Simulation summary

According to DFT-r2SCAN, a dilute Pt dopant in ScHfN<sub>2</sub> (space group R-3m, No. 166) has an enthalpy of dissolution per Pt atom of 3.01 eV, an E<sub>sol</sub>(Pt) at the solubility limit of 4.77 eV and a ΔV per Pt atom of 17.0 Å^3.
According to DFT-r2SCAN, a dilute Pt dopant in Nb<sub>2</sub>C (space group P-3m1, No. 164) has an enthalpy of dissolution per Pt atom of 1.21 eV, an E<sub>sol</sub>(Pt) at the solubility limit of 2.38 eV and a ΔV per Pt atom of -3.3 Å^3.
According to DFT-r2SCAN, a dilute Pt dopant in Ti<sub>2</sub>GeSi<sub>3</sub> (space group Pmmn, No. 59) has an enthalpy of dissolution per Pt atom of -1.17 eV, an E<sub>sol</sub>(Pt) at the solubility limit of 0.45 eV and a ΔV per Pt atom of 1.3 Å^3.
At the DFT-r2SCAN level, a dilute Pt dopant in rock-salt ZrN (space group Fm-3m, No. 225) shows an enthalpy of dissolution per Pt atom of 2.17 eV, an E<sub>sol</sub>(Pt) at the solubility limit of 4.07 eV and a ΔV per Pt atom of 17.6 Å^3.
At the DFT-r2SCAN level, a dilute Pt dopant in CoGa<sub>2</sub> (space group P4/mmm, No. 123) shows an enthalpy of dissolution per Pt atom of -0.69 eV, an E<sub>sol</sub>(Pt) at the solubility limit of 0.73 eV and a ΔV per Pt atom of 2.5 Å^3.
At the DFT-r2SCAN level, a dilute Pt dopant in Ti<sub>2</sub>Si (space group I4/mcm, No. 140) shows an enthalpy of dissolution per Pt atom of -1.36 eV, an E<sub>sol</sub>(Pt) at the solubility limit of 1.41 eV and a ΔV per Pt atom of 5.4 Å^3.